α-cristobalite SiO2(101) surface with 4.9 single silanol groups per nm², band of the antisymmetric Ru-C stretch of CH bonded to two C and Ru (one mode per cell) at the reacting site before the step O-Ru(EtCp)* + N2H4 → O-Ru(NHNH2)* + EtCpH (earlier: Ru(EtCp)(dmpd) binds at O-H and loses dmpd as Hdmpd; dmpd = 2,4-dimethylpentadienyl), simulation cell of 1.6 nm²
functional: r2SCAN+rVV10
remark: such values missed their lab check in r2SCAN+rVV10; less sure, as it couples to atoms that were held
harmonic vibrational frequency: 502 1/cm

adsorbate-free Ru(0001), band of the Cu-O stretch of O bonded to C and Cu (mixed with the skeletal bend at C bonded to two C and O; one mode per cell) at the reacting site after the step Cu(acac)2 → Cu(acac)* + acac*, simulation cell of 1.0 nm²
functional: r2SCAN+rVV10
remark: such values missed their lab check in r2SCAN+rVV10; the product may have lower forms
harmonic vibrational frequency: 406 1/cm
harmonic vibrational frequency upon H-to-D isotopic substitution: 391 1/cm

gallium(III) nitride (GaN), phosphorus-nitrogen pair (P_N–N_i), charge -1, C1 symmetry, local vibrational mode: the highest of 3 found about its light atoms, shared by the defect's P and N
functional: DFT (r2SCAN)
harmonic frequency: 963 1/cm
harmonic frequency ω with nitrogen-15 substituted for the defect's nitrogen-14 atom: 939 1/cm

hydroxylated monoclinic HfO2(-111), with 2.3 terminal OH and 2.3 bridging OH per nm², band of the antisymmetric C-H stretch of CH2 bonded to Al and C (mixed with the antisymmetric C-H stretch of CH3 bonded to C; one mode per cell) at the reacting site after the step O-H* + AlEt3 → O-AlEt2* + C2H6, 1.3 nm² cell
functional: r2SCAN+rVV10
remark: such values missed their lab check in r2SCAN+rVV10; the product may have lower forms
harmonic vibrational frequency: 3011 1/cm
anharmonicity-corrected wavenumber (Morse model): 2878 1/cm
harmonic vibrational frequency upon H-to-D isotopic substitution: 2226 1/cm

β-Si3N4(0001) (OH: 6.0 nm⁻², NH: 6.0 nm⁻²), band of the O-H stretch of hydrogen-bonded OH bonded to Si (the higher in wavenumber of 2 such; 2 modes per cell) at the reacting site after the step O-H* + Hf(NMe2)4 → O-Hf(NMe2)3* + HNMe2, simulation cell of 1.5 nm²
functional: rev-vdW-DF2
remark: such values missed their lab check in r2SCAN+rVV10; the product may have lower forms
harmonic vibrational frequency (intensity-weighted average): 3329 1/cm